crystal & space group & method & result \\
\hline
Rb$_2$MgCdAs$_2$ & P-4m2 & r2SCAN+rVV10 shifted to the HSE06 gap & refractive index at long wavelengths 2.73; electronic permittivity 7.45; refractive index at 589 nm 3.09; birefringence at long wavelengths 0.137; birefringence at 589 nm 0.038; onset of direct absorption at 1 per μm 1.31 eV \\
BaZnZr$_2$N$_4$ & Cmcm & r2SCAN shifted to the HSE06 gap & refractive index at long wavelengths 2.79; electronic permittivity 7.78; refractive index at 589 nm 3.14; birefringence at long wavelengths 0.143; birefringence at 589 nm 0.446; onset of direct absorption at 1 per μm 1.95 eV \\
C$_4$H$_7$Cl$_3$O & P2$_1$/c & r2SCAN+rVV10 shifted to the HSE06 gap & refractive index at long wavelengths 1.61; electronic permittivity 2.58; refractive index at 589 nm 1.62; birefringence at long wavelengths 0.162; birefringence at 589 nm 0.172; Abbe number 57 \\
WMo$_2$S$_6$ & P3m1 & r2SCAN+rVV10 shifted to the HSE06 gap & refractive index at long wavelengths 3.35; electronic permittivity 11.2; refractive index at 589 nm 4.22; birefringence at long wavelengths 0.780; birefringence at 589 nm 1.709; onset of direct absorption at 1 per μm 2.09 eV \\
TmAc2ScS6 & P21/c & r2SCAN shifted to the HSE06 gap & refractive index at long wavelengths 2.44; electronic permittivity 5.96; refractive index at 589 nm 2.58; birefringence at long wavelengths 0.025; birefringence at 589 nm 0.033; Abbe number 13 \\
CrRhBr$_6$ & C2 & r2SCAN+U+rVV10 shifted to the HSE06 gap & refractive index at long wavelengths 2.32; electronic permittivity 5.37; refractive index at 589 nm 2.50; birefringence at long wavelengths 0.136; birefringence at 589 nm 0.186; Abbe number 7.7 \\
Tl4Pa3NbO12 & Im-3m & r2SCAN shifted to the HSE06 gap & refractive index at long wavelengths 2.35; electronic permittivity 5.50; refractive index at 589 nm 2.44; Abbe number 20; onset of direct absorption at 1 per μm 3.89 eV; theoretical onset above band gap 0.39 eV \\
Rb$_3$CaHg$_2$F$_9$ & P-3m1 & r2SCAN shifted to the HSE06 gap & refractive index at long wavelengths 1.54; electronic permittivity 2.38; refractive index at 589 nm 1.56; birefringence at long wavelengths 0.004; birefringence at 589 nm 0.006; Abbe number 42 \\
RbAuPo & Pmma & r2SCAN shifted to the HSE06 gap + spin-orbit coupling & refractive index at long wavelengths 2.99; electronic permittivity 8.97; refractive index at 589 nm 3.77; birefringence at long wavelengths 1.378; birefringence at 589 nm 2.890; onset of direct absorption at 1 per μm 1.10 eV \\
Eu(CO$_3$)F & C2 & r2SCAN shifted to the HSE06 gap & refractive index at long wavelengths 2.03; electronic permittivity 4.11; refractive index at 589 nm 2.46; birefringence at long wavelengths 0.489; birefringence at 589 nm 0.998; onset of direct absorption at 1 per μm 2.25 eV \\
TlCdBr$_2$Cl & P4/mmm & r2SCAN+rVV10 shifted to the HSE06 gap & refractive index at long wavelengths 2.03; electronic permittivity 4.14; refractive index at 589 nm 2.11; birefringence at long wavelengths 0.014; birefringence at 589 nm 0.020; onset of direct absorption at 1 per μm 3.25 eV \\
BiSbO3 & Pnnm & r2SCAN shifted to the HSE06 gap + spin-orbit coupling & refractive index at long wavelengths 2.26; electronic permittivity 5.12; refractive index at 589 nm 2.38; birefringence at long wavelengths 0.178; birefringence at 589 nm 0.228; Abbe number 14 \\
zinc pyroarsenate & C2/m & r2SCAN shifted to the HSE06 gap & refractive index at long wavelengths 1.81; electronic permittivity 3.26; refractive index at 589 nm 1.83; birefringence at long wavelengths 0.018; birefringence at 589 nm 0.017; Abbe number 45 \\
C$_{20}$H$_{26}$Cl$_6$N$_6$O$_4$Pu & P-1 & r2SCAN shifted to the HSE06 gap + spin-orbit coupling & refractive index at long wavelengths 1.74; electronic permittivity 3.04; refractive index at 589 nm 1.78; birefringence at long wavelengths 0.319; birefringence at 589 nm 0.354; onset of direct absorption at 1 per μm 3.98 eV \\
CmBr$_2$ & P6$_3$/mmc & r2SCAN+rVV10 shifted to the HSE06 gap & refractive index at long wavelengths 2.30; electronic permittivity 5.29; refractive index at 589 nm 2.49; birefringence at long wavelengths 0.311; birefringence at 589 nm 0.494; onset of direct absorption at 1 per μm 2.32 eV \\
Y2ZnTiO6 & P21/c & r2SCAN shifted to the HSE06 gap & refractive index at long wavelengths 2.10; electronic permittivity 4.40; refractive index at 589 nm 2.14; birefringence at long wavelengths 0.048; birefringence at 589 nm 0.053; Abbe number 32 \\
Al$_2$SeS$_2$ & I4$_1$md & r2SCAN+rVV10 shifted to the HSE06 gap & refractive index at long wavelengths 2.16; electronic permittivity 4.67; refractive index at 589 nm 2.24; birefringence at long wavelengths 0.008; birefringence at 589 nm 0.007; Abbe number 21 \\
C$_8$H$_8$CuN$_2$O$_6$ & P2$_1$/c & r2SCAN+rVV10 shifted to the HSE06 gap & refractive index at long wavelengths 1.58; electronic permittivity 2.51; refractive index at 589 nm 1.60; birefringence at long wavelengths 0.125; birefringence at 589 nm 0.132; Abbe number 65 \\
BiGaO$_3$ & Cm & r2SCAN shifted to the HSE06 gap & refractive index at long wavelengths 2.22; electronic permittivity 4.91; refractive index at 589 nm 2.29; birefringence at long wavelengths 0.125; birefringence at 589 nm 0.146; Abbe number 23 \\
Tl$_3$AgCr$_4$O$_{14}$ & C2/c & r2SCAN shifted to the HSE06 gap & refractive index at long wavelengths 2.29; electronic permittivity 5.22; refractive index at 589 nm 2.47; birefringence at long wavelengths 0.203; birefringence at 589 nm 0.339; Abbe number 7.0 \\
KNa$_2$PuI$_6$ & R3 & r2SCAN+rVV10 shifted to the HSE06 gap & refractive index at long wavelengths 1.81; electronic permittivity 3.27; refractive index at 589 nm 1.85; birefringence at long wavelengths 0.008; birefringence at 589 nm 0.009; Abbe number 27 \\
AgMnVO4 & Pnma & r2SCAN+U shifted to the HSE06 gap & refractive index at long wavelengths 2.24; electronic permittivity 5.03; refractive index at 589 nm 2.36; birefringence at long wavelengths 0.068; birefringence at 589 nm 0.087; Abbe number 13 \\
Tm6SeO12 & R-3 & r2SCAN shifted to the HSE06 gap & refractive index at long wavelengths 1.93; electronic permittivity 3.73; refractive index at 589 nm 1.96; birefringence at long wavelengths 0.011; birefringence at 589 nm 0.008; Abbe number 42 \\
C$_{10}$H$_{11}$NO$_2$S & P-1 & r2SCAN+rVV10 shifted to the HSE06 gap & refractive index at long wavelengths 1.77; electronic permittivity 3.14; refractive index at 589 nm 1.81; birefringence at long wavelengths 0.225; birefringence at 589 nm 0.248; Abbe number 26 \\